{"compound": "YNiPdSi2", "space_group": "I-4m2", "method": "DFT (r2SCAN)", "interband ε_2 at 3 eV": 10, "interband ε_2 at 5 eV": 7.8}
{"compound": "La4SnPSe2", "space_group": "P2/m", "method": "r2SCAN+rVV10", "interband ε_2 at 3 eV": 7.8, "interband ε_2 at 5 eV": 7.6}
{"compound": "LaRhPtIn", "space_group": "P-3m1", "method": "DFT (r2SCAN)", "interband ε_2 at 3 eV": 10, "interband ε_2 at 5 eV": 8.2}
{"compound": "La2NiIr3Ga4", "space_group": "P-4m2", "method": "DFT (r2SCAN)", "interband ε_2 at 0.5 eV": 76, "interband ε_2 at 0.75 eV": 52, "interband ε_2 at 1 eV": 33, "interband ε_2 at 1.25 eV": 24, "interband ε_2 at 1.5 eV": 23, "interband ε_2 at 2 eV": 18}
{"compound": "BaPd2SnAs", "space_group": "P4/nmm", "method": "DFT (r2SCAN)", "interband ε_2 at 3 eV": 6.2, "interband ε_2 at 5 eV": 7.0}
{"compound": "Zr6CoRh2", "space_group": "Amm2", "method": "DFT (r2SCAN)", "interband ε_2 at 3 eV": 17, "interband ε_2 at 5 eV": 11}
{"compound": "SrAg2In", "space_group": "P63/mmc", "method": "DFT (r2SCAN)", "interband ε_2 at 3 eV": 5.0, "interband ε_2 at 5 eV": 4.3}
{"compound": "Ba3Ni7B2", "space_group": "R-3m", "method": "DFT (r2SCAN)", "interband ε_2 at 3 eV": 14, "interband ε_2 at 5 eV": 6.8}
{"compound": "LaSn2Se4", "space_group": "Cmcm", "method": "r2SCAN+rVV10", "interband ε_2 at 0.5 eV": 12, "interband ε_2 at 0.75 eV": 6.1, "interband ε_2 at 1 eV": 2.5, "interband ε_2 at 1.25 eV": 1.3, "interband ε_2 at 1.5 eV": 1.4, "interband ε_2 at 2 eV": 7.8}
{"compound": "ordered Hf0.75Zr0.25C", "space_group": "Pm-3m", "method": "DFT (r2SCAN)", "interband ε_2 at 3 eV": 10, "interband ε_2 at 5 eV": 8.8}
{"compound": "HfNbCN", "space_group": "R3m", "method": "DFT (r2SCAN)", "interband ε_2 at 3 eV": 5.3, "interband ε_2 at 5 eV": 9.6}
{"compound": "HoIr2", "space_group": "Fd-3m", "method": "DFT (r2SCAN)", "interband ε_2 at 3 eV": 15, "interband ε_2 at 5 eV": 6.3}
{"compound": "SrY2Sn9", "space_group": "P4/mmm", "method": "DFT (r2SCAN)", "interband ε_2 at 3 eV": 11, "interband ε_2 at 5 eV": 6.1}
{"compound": "Cu2IrGa", "space_group": "P4/mmm", "method": "DFT (r2SCAN)", "interband ε_2 at 3 eV": 14, "interband ε_2 at 5 eV": 6.6}
{"compound": "Ca6As2ON", "space_group": "P4/mmm", "method": "DFT (r2SCAN)", "interband ε_2 at 3 eV": 3.8, "interband ε_2 at 5 eV": 9.7}
{"compound": "ScCo4Zn", "space_group": "F-43m", "method": "DFT (r2SCAN)", "interband ε_2 at 0.5 eV": 74, "interband ε_2 at 0.75 eV": 75, "interband ε_2 at 1 eV": 54, "interband ε_2 at 1.25 eV": 31, "interband ε_2 at 1.5 eV": 32, "interband ε_2 at 2 eV": 19}
{"compound": "Sc2RhIrAl4", "space_group": "Amm2", "method": "DFT (r2SCAN)", "interband ε_2 at 3 eV": 12, "interband ε_2 at 5 eV": 8.0}
{"compound": "Mo3PtB3", "space_group": "Cmcm", "method": "DFT (r2SCAN)", "interband ε_2 at 0.5 eV": 60, "interband ε_2 at 0.75 eV": 67, "interband ε_2 at 1 eV": 50, "interband ε_2 at 1.25 eV": 42, "interband ε_2 at 1.5 eV": 39, "interband ε_2 at 2 eV": 31}
{"compound": "Sr3In4Ga2", "space_group": "C2/m", "method": "DFT (r2SCAN)", "interband ε_2 at 3 eV": 14, "interband ε_2 at 5 eV": 4.0}
{"compound": "Zr2AgZn", "space_group": "P4mm", "method": "DFT (r2SCAN)", "interband ε_2 at 0.5 eV": 66, "interband ε_2 at 0.75 eV": 45, "interband ε_2 at 1 eV": 41, "interband ε_2 at 1.25 eV": 29, "interband ε_2 at 1.5 eV": 25, "interband ε_2 at 2 eV": 27}
{"compound": "Y5BiSb4", "space_group": "Immm", "method": "r2SCAN+rVV10", "interband ε_2 at 0.5 eV": 2.8, "interband ε_2 at 0.75 eV": 0.60, "interband ε_2 at 1 eV": 8.1, "interband ε_2 at 1.25 eV": 15, "interband ε_2 at 1.5 eV": 14, "interband ε_2 at 2 eV": 12}
{"compound": "IrPd2In4", "space_group": "I4/mmm", "method": "DFT (r2SCAN)", "interband ε_2 at 0.5 eV": 42, "interband ε_2 at 0.75 eV": 18, "interband ε_2 at 1 eV": 9.8, "interband ε_2 at 1.25 eV": 8.3, "interband ε_2 at 1.5 eV": 8.3, "interband ε_2 at 2 eV": 9.5}
{"compound": "Mg5Sn2Si2", "space_group": "Cmce", "method": "DFT (r2SCAN)", "interband ε_2 at 3 eV": 21, "interband ε_2 at 5 eV": 4.3}
{"compound": "Ti3Rh5Pd", "space_group": "P63/mcm", "method": "DFT (r2SCAN)", "interband ε_2 at 0.5 eV": 60, "interband ε_2 at 0.75 eV": 26, "interband ε_2 at 1 eV": 21, "interband ε_2 at 1.25 eV": 22, "interband ε_2 at 1.5 eV": 28, "interband ε_2 at 2 eV": 45}